Crystal  Space group  System  Method  Remark  Net magnetic moment [μB/atom]
Cs2MnF6  P-3m1, No. 164  +1% isotropic strain within the (0001) plane  B1WC  -  0.3
Ti2Pt6B  Fm-3m  -  TPSS  -  0.3
NaAc2FeO6  Fm-3m  -  PBEsol+SOC  not the ground state  0.3
O  P4_2/mnm, No. 136  pressure: 4 GPa  M06-SX  -  1.0
ScMnGe  P-62m, No. 189  -  DFT-HSE06  -  1.3
SrPdFeBi2  F222, No. 22  -  DFT-r2SCAN  -  0.0
CoPt7  I4/mmm, No. 139  -0.8% isotropic strain within the (001) plane  DFT-PBEsol  -  0.4
C8H28F6N2O4V2  P-1  at 0.5 GPa  rVV10  -  0.0
InNi4  Immm, No. 71  -  BEEF-vdW  -  0.3
Co4Al3Ge  Pmmm  -3% uniaxial strain along [001]  DFT-r2SCAN  -  0.2
NiGaSi2O6  R3  R3 order with 50% unlike pairs  DFT-HSE06  -  0.2
NbFe4Rh  F-43m, No. 216  parallel spin configuration  DFT-r2SCAN  -  1.7
MnNi3Al2  P4/mmm, No. 123  -  DFT-PBEsol  -  0.7
Fe6PtPd  Fm-3m, No. 225  +1% [001] uniaxial strain  MS2  -  2.2
YMnC2  Cmcm, No. 63  90° spin spiral  DFT-HSE06  -  0.0
RbMnCl3  P4/mbm, No. 127  collinear up-up-down state  LDA+U  -  0.3
Mn4Co2SnSi  P-4m2, No. 115  using the Mn4Co2SiGe cell parameters  DFT-PBEsol  -  0.8
Fe3IrN  Pm-3m, No. 221  -  HSE12s  -  2.1
Na2CoF2Cl2  C2/m, No. 12  AFM ↑↑↓↓  DFT-r2SCAN  -  0.0
AuCoCl3  Cmc2_1, No. 36  using the AgCoCl3 cell parameters  rev-vdW-DF2  -  0.6
ErCuO3  R-3c, No. 167  -  M06-SX  not the ground state  0.6
TiMnFeGa  P-43m, No. 215  -  DFT-PBEsol  -  0.5
LiUFe4As4  Cmmm, No. 65  -  DFT-PBEsol  doubtful  0.2
CrRhNi2  F222, No. 22  -2.4% isotropic strain within the (001) plane  DFT (LDA)  -  0.0